{"formula": "clausthalite (PbSe)", "case": "Liᵢ⁰ center, 32-atom simulation cell, Se-rich chemical potentials", "xc": "PBE", "remark": "doubtful", "formation energy [eV]": -0.79}
{"formula": "TiMoN₂", "sg": "P6̄m2, No. 187", "case": "V_Ti⁰ center, 36-atom cell, chemical potentials of the pure elements", "xc": "LDA", "formation energy [eV]": 3.03}
{"formula": "WMoTe4", "sg": "P-6m2", "case": "neutral W vacancy, 24-atom cell, from the pure elements", "xc": "LDA", "remark": "doubtful: it includes the strain energy of another functional's geometry", "formation energy [eV]": 2.40}
{"formula": "ordered Ge₁.₅Si₁.₅N₄", "sg": "Imm2, No. 44", "case": "V_N⁰ center (site 2 of 4), 28-atom cell, chemical potentials of the pure elements", "xc": "PET-MAD-S 1.6 (machine-learned potential)", "formation energy [eV]": 2.69}
{"formula": "Ni₃Sn", "sg": "P6₃/mmc, No. 194", "case": "V_Sn⁰ center, 24-atom simulation cell, Ni-rich chemical potentials", "xc": "PET-OMat-S (machine-learned potential)", "formation energy [eV]": 2.42}
{"formula": "Ge₂SiC₃", "sg": "Cm, No. 8", "case": "Hᵢ⁰ center, 36-atom cell, chemical potentials of the pure elements", "xc": "r²SCAN", "formation energy [eV]": 2.07}
{"formula": "NaOH", "sg": "Pbcm, No. 57", "case": "Liᵢ⁰ center, 24-atom cell, chemical potentials of the pure elements", "xc": "PBEsol", "formation energy [eV]": 1.15}
{"formula": "PbCdTe₂", "sg": "R3̄m, No. 166", "case": "Te_Pb⁰ center, 28-atom cell, chemical potentials of the pure elements", "xc": "PBE", "remark": "doubtful: it includes the strain energy of another functional's geometry", "formation energy [eV]": 1.41}